| Crystal | Space group | Case | Functional | Remark | Result |
|---|---|---|---|---|---|
| CHCHCHCHCHC* → CHCCHCHCHC* + H* step on ruthenium/silicon-terminated CsCl-type RuSi(110) | - | - | r2SCAN+rVV10//rev-vdW-DF2 | the same calculation in rev-vdW-DF2 missed its lab check; the barrier may be too low, as DFT didn't follow the whole path | activation barrier from the adsorbed reactant 1.02 eV |
| the reaction OH* → H* + O* on Co/Si-terminated CoSi(100) | - | - | harmonic transition-state theory on r2SCAN+rVV10//rev-vdW-DF2 | the same calculation in rev-vdW-DF2 missed its lab check on barriers; the energy of spin polarization is rev-vdW-DF2's; the slab's lower magnetic state isn't used | log10 of the forward rate constant in s⁻¹ (200 °C) 1.6; log10 of the forward rate constant in s⁻¹ (300 °C) 3.6; log10 of the forward rate constant in s⁻¹ (400 °C) 5.0; log10 of the backward rate constant in s⁻¹ (300 °C, per site at unit coverages) 5.1 |
| Ge(110) surface with each topmost Ge atom bonded to one H atom | - | etch step (*Ge)(*GeH)2GeF + HF(g) + H2O(g) → (*Ge)(*GeH)GeF2 + *GeH2 + H2O(g) (HF breaking the Ge-Ge chain bond, with H2O as the proton's relay), 1.36 nm² cell | HSE06-D3(BJ)//r2SCAN+rVV10 | r2SCAN+rVV10 missed its lab check on barriers | activation barrier (from the adsorbed state) 2.55 eV; transition-state energy (relative to the separated reactants) 1.66 eV; reverse barrier (from the adsorbed products) 1.36 eV |
| wurtzite Al0.67Sc0.33N(0001) film sandwiched between Ti-terminated TiN(111) electrodes under short-circuit conditions | - | 12 cation planes thick, ordered alloy with zigzag chains of the rarer cation, rock-salt TiN strained to fit the film, abrupt single-domain model, at the interface that the polarization points away from | r2SCAN+rVV10 | not checked against measurements; the electrode is strained by up to 5.6% | distance from the film's outermost cations to the electrode's first plane 2.46 Å; buckling of the electrode's first plane 0.09 Å; Bader charge of the nearer half of the electrode 5.88 e/nm²; mean Bader charge of the film's outermost N -2.18 e; greatest height of the film's N beyond its outermost cations 0.85 Å |
| electron-induced heterolytic cleavage WOCl4(C2H4) → WOCl3(C2H4)⁺ + Cl⁻ in the gas phase | - | - | B2GP-PLYP-D3(BJ)//ωB97X-D3(BJ) | not checked against measurements | thermochemical threshold energy at 0 K 7.05 eV |
| HfO2 | Pca21, no. 29 | Cr_i defect | DD-RSH-CAM | a lower state may be missing; a further charge may be stable; this method missed its lab check | highest stable charge 4 e; lowest stable charge 0.00 e |
| CHC(O)O* + O* → CC(O)O* + OH* step on the (321) surface of Mo | - | - | r2SCAN+rVV10//rev-vdW-DF2 | not checked against measurements | reaction energy (each species adsorbed separately) 0.26 eV |
| Si(111), with one H on each top Si atom, then modified (H replaced by Cl: 0.9 per nm²) | - | recoil ejection of Cl from the surface, kick along the outward normal to the Cl atom, which has 1 Cl-Si bond to the surface and is outermost, 1.15 nm² cell at 0 K | PBEsol on r2SCAN geometries | the same calculation in r2SCAN missed its lab check on differences between elements' cohesive energies | frozen-atom removal energy (to take neutral Cl far away with every atom frozen) 4.43 eV |
| wurtzite GaN | P63mc | Fe on Ga's site next to P on N's site, charge +1, C3v symmetry | r²SCAN | - | bond length P-Fe (at the defect) 2.160 Å; net spin moment 4 μB |
| one Sb atom on free-standing monolayer h-BN with a six-atom hole (one ring) whose 6 rim atoms each carry one H | - | at the transition state for passing through | r2SCAN+rVV10 | - | distance from the sheet's mid-plane 0.91 Å; Bader charge of Sb 0.33 e; Hirshfeld moment of Sb 0.78 μB; net spin moment 1 μB; shortest Sb-B distance 2.31 Å; deformation energy of the sheet 2.70 eV |
| amorphous In-Zn mixed oxide with a molar In-to-Zn ratio of 5:1 | - | O atom (bonded to 4 In; 3.99 Å from the defect) at an O vacancy holding one H (charge +1; as H on metal; the missing O was bonded to 4 In; nearest metals In at 2.2 Å, In at 2.3 Å, In at 2.5 Å, In at 2.7 Å and Zn at 2.9 Å) | r²SCAN | not checked against measurements; a learned potential made the glass; without the cell's charged background, about 0.2 eV higher per unit of positive charge; with the core hole its sign may differ | initial-state O 1s binding-energy shift (relative to its element's mean in the defect-free film) 0.42 eV; initial-state O 1s binding-energy shift (relative to the same atom without the defect) 0.14 eV |
| corundum (Al2O3) | - | Cu_i defect, charge +2, spin 1/2, about Ci symmetry, nucleus: O with 4 Al at 1.91 to 2.07 Å and 1 Cu at 1.93 Å, 1.93 Å from the atom with the most spin, mean of 4 alike | HSE06 | - | principal ¹⁷O hyperfine value (smallest in size) -17.9 MHz; principal ¹⁷O hyperfine value (middle in size) -17.9 MHz; principal ¹⁷O hyperfine value (largest in size) -60.6 MHz; core-polarization part of the isotropic ¹⁷O hyperfine coupling 10.9 MHz |
| gas-phase reaction In(acac)3 + NH3 → In(NH2)(acac)2 + Hacac | - | acac: acetylacetonato | ωB97M(2)//PBE0-D3(BJ) | not checked against measurements | reaction enthalpy at 298 K 107.8 kJ/mol |
| cubic diamond (C) | - | Pd_C defect, charge +2, no free-carrier scattering | r2SCAN + T-matrix and Boltzmann transport | this method missed its lab check on dopants that give free carriers; rough, as it's largely extrapolated to long waves | lattice thermal conductivity at 300 K (1e21 defects/cm³) 127 W/(m K) |
| monoclinic As2Se3 | - | In_As defect, on the 4e site with 3 Se neighbours at a mean 2.42 Å | r2SCAN+rVV10 with HSE06 band edges | a further charge may be stable | highest stable charge 0.00 e |
| 3C-SiC | - | migration of the O_C–Vac_C pair, path: the lowest for long-range travel, charge +2 | HSE06 | a rival form or path lies close; not checked against measurements | migration volume (positive if pressure raises the barrier) 4.6 Å³; slope of the migration barrier with tensile biaxial strain in the (001) plane (minimum over orientations) -212 meV/%; slope of the migration barrier with tensile biaxial strain in the (001) plane (maximum over orientations) -3 meV/%; slope of the migration barrier with tensile strain under uniaxial stress along [110] (minimum over orientations) -171 meV/%; slope of the migration barrier with tensile strain under uniaxial stress along [110] (maximum over orientations) 134 meV/% |